[transition-state theory on ωB97M-V//r2SCAN+rVV10] methylated amorphous SiO2 (a model of SiOCH), with 2.8 Si-CH3 and 1.4 OH per nm², carrying the product of Mo(CO)6 → Mo(CO)5* + CO, reaction Mo(CO)5* + H2 → Mo(CO)5(H2) (which leaves the surface), 1.45 nm² cell, gas at 10 Pa (remark: not checked against measurements; one patch of a glass that a learned potential made; the slab may have a lower form): lg(r_net / s⁻¹) per site, competing pathways excluded, T = 150 °C = -1.1, lg(r_net / s⁻¹) per site, competing pathways excluded, T = 250 °C = -0.1, lg(r_net / s⁻¹) per site, competing pathways excluded, T = 350 °C = 0.6, lg(r_net / s⁻¹) per site, competing pathways excluded, T = 450 °C = 1.2
[transition-state theory on rev-vdW-DF2//r2SCAN+rVV10] bare (100) face of TiN, reaction [C4H9S]* + WF6 → F* + [C4H9S]WF5 at a full inhibitor layer of butanethiol (bound by BuSH → C4H9S* + ½ H2; 5.6 per nm²), less one molecule per cell,, 1.78 nm² cell, gas at 10 Pa (remark: not checked against measurements; from a constrained structure, not a true saddle; other bonds change too; the reference layer relaxed to a lower form; the top may be a constrained point on the way into the layer; with estimated vibrations): lg(r_net / s⁻¹) per site, competing pathways excluded, T = 250 °C = -4.9, lg(r_net / s⁻¹) per site, competing pathways excluded, T = 400 °C = -4.0, lg(r_net / s⁻¹) per site, competing pathways excluded, T = 550 °C = -3.4